| compound | symmetry | case | method | remark | result | measured |
|---|---|---|---|---|---|---|
| rhombohedral Ca3 La1 P3 | R3c, #161 | - | r2SCANh | - | E_form -1.5 eV atom⁻¹ | - |
| orthorhombic Mg5 Pd6 Y1 (121) | Cmmm, #65 | - | DFT-r2SCAN | - | surface energy σ 1.1 J/m^2 | - |
| triclinic As2 Ge2 O7 | P-1, #2 | - | DFT-HSE06 | - | net spin moment 0.0 Bohr magnetons per atom | - |
| Ca2In2O5 | Pnma | (141) surface | DFT-r2SCAN | - | surface energy σ 1.3 J/m^2 | - |
| monoclinic Ag8 Cd3 Ge4 Se4 Te12 Zr1 | Cm, #8 | - | r2SCAN+rVV10 | - | net spin moment 0.0 Bohr magnetons per atom | - |
| C | Immm | - | r2SCAN+rVV10 | - | incompressibility 47 GPa | C (diamond, Fd-3m): bulk modulus = 443 GPa (298 K) |
| Ag7BiCr8Zr8S32 | Fmm2 | - | DFT-r2SCAN | - | ρ 4.45 g/cm^3; E_hull (compound itself excluded from the hull) 41 meV atom⁻¹; cohesive energy per atom 4.55 eV atom⁻¹; DOS at EF 0.20 per eV per atom | - |
| tetragonal Bi1 F8 K1 Sr2 | I4/mmm, #139 | - | DFT-r2SCAN | - | ρ 4.90 g/cm^3; E_hull (compound itself excluded from the hull) 9 meV atom⁻¹; cohesive energy per atom 4.64 eV atom⁻¹ | - |
| orthorhombic Ga1 K1 Sb4 (001) | Pnma, #62 | - | r2SCAN+rVV10 | - | surface energy σ 0.5 J/m^2 | - |
| CuC2H4SI | P-1 | - | r2SCAN+rVV10 | - | shear modulus μ 7 GPa; Young's modulus of elasticity 19 GPa | - |
| rhombohedral C2 Mo1 Ti1 | R-3m, #166 | - | DFT-PBEsol | - | shear modulus μ 221 GPa; Young's modulus of elasticity 538 GPa | - |
| kesterite Cu2ZnSiTe4 | - | neutral missing copper atom (v_Cu) | r2SCAN+rVV10 | - | vacancy-induced change in total magnetic moment 0.00 μB | - |
| monoclinic C2 Hf4 O1 | C2/m, #12 | - | DFT-r2SCAN | - | V/N 14 A^3/atom | - |
| monoclinic K1 Na1 O3 Ti1 | C2/c, #15 | - | DFT-HSE06 | - | E_form -2.5 eV atom⁻¹ | - |
| orthorhombic Rh1 Si1 Y2 (001) | Amm2, #38 | - | DFT-r2SCAN | - | surface energy σ 1.0 J/m^2 | - |
| monoclinic ordered Ta0.5Nb0.5O2 | C2/m, #12 | - | DFT-HSE06 | - | calculated smallest direct band-gap energy Eg,dir 1.15 eV | - |
| monoclinic Hg1 Mg2 Te3 | Cc, #9 | - | r2SCAN+rVV10 | - | V/N 34 A^3/atom | - |
| orthorhombic K2 O7 Sn3 | Pnma, #62 | - | DFT-HSE06 | - | calculated smallest direct band-gap energy Eg,dir 3.58 eV; calculated energy gap including spin-orbit interaction 3.58 eV | - |
| orthorhombic Al1 Li1 O4 Ti1 | Imma, #74 | - | DFT-r2SCAN | - | ρ 3.55 g/cm^3; E_hull (compound itself excluded from the hull) 39 meV atom⁻¹; cohesive energy per atom 6.12 eV atom⁻¹ | - |
| gallium antimonide | - | interstitial hydrogen (H_i) | r2SCAN+rVV10 | sensitive to the k-mesh, may include the filling of a band | binding energy of a single interstitial H atom -1.74 eV | - |
| tetragonal Bi5 La9 O5 (001) | P4/n, #85 | - | DFT-r2SCAN | on (001), next to La | Ea(H2* dissociation, r2SCAN) 0.62 eV; r2SCAN activation energy for H2 dissociation from the gas phase 0.536 eV; dissociative chemisorption energy of H2 with fragments on neighbouring sites at the r²SCAN level -0.63 eV; r2SCAN transition-state energy for H2 dissociation 0.54 eV | - |
| Ag2MgSiSe4 | Pc | - | r2SCAN+rVV10 | - | net spin moment 0.0 Bohr magnetons per atom | - |
| TaMnPt2 | I4/mmm | - | DFT-r2SCAN | - | elongation ratio of the Wulff shape 1.04; flatness of the Wulff construction 1; weighted surface energy γ̄ (Wulff shape) 2.18 J/m^2; 5 nm particle formation energy -0.423 eV atom⁻¹; sphericity Ψ of the equilibrium particle shape 0.94 | - |
| Sc2TeS2 | Immm | - | the study of doping limits (r2SCAN+rVV10, against HSE06's band edges) | - | EC − EF at the n-type doping limit -0.24 eV; Fermi-level limit for hole doping, measured upward from the top of the valence band 0.39 eV; higher of the two doping limits, each measured into the gap from its band edge 0.39 eV | - |
| monoclinic As2 Ba1 Ga2 (121) | P21/c, #14 | - | DFT-r2SCAN | - | ionization potential 3.9 eV | - |
| monoclinic Cs2 S3 Si1 | C2/m, #12 | - | DFT-r2SCAN | - | total (electronic + ionic) dielectric constant ε0 for screening of a point charge 7.1 | - |
| tetragonal ordered Hf0.25Zr0.75O2 (112) | I-42m, #121 | - | DFT-r2SCAN | - | semilocal EA 2.81 eV; semilocal ionization energy 7.55 eV | - |
| monoclinic ordered In0.9375Al0.0625Sb (001) | Cm, #8 | - | DFT-r2SCAN | - | surface energy σ 0.4 J/m^2 | - |
| SrAg4In8 | I4/mmm | (100) surface | RPBE | relaxed again to a volume 9% larger than its try's | RPBE adsorption energy of H 0.20 eV | - |
| K2MgCl4 | I4/mmm | - | r2SCAN+rVV10 | - | shear modulus μ 13 GPa; Young's modulus of elasticity 33 GPa | - |
| tetragonal Al1 Cu3 Se4 | I-42m, #121 | - | DFT-r2SCAN | - | V/N 21 A^3/atom | - |
| Ba7Sr8NiO16 | C2/m | - | DFT-r2SCAN | - | ρ 5.54 g/cm^3; E_hull (compound itself excluded from the hull) 107 meV atom⁻¹; cohesive energy per atom 5.13 eV atom⁻¹ | - |